First-principles data

PBEsol on HSE06 geometries run on hexagonal boron nitride, V_{N}-B_{N} associate, at the measured lattice, charge 0, spin 1/2, about Cs symmetry, nucleus: B with 1 N at 1.49 Å and 1 B at 1.63 Å, 1.63 Å from the atom with the most spin (remark: the sign means little, as η is near 1) finished: ¹¹B nuclear quadrupole coupling eQV_zz/h = 3.30 MHz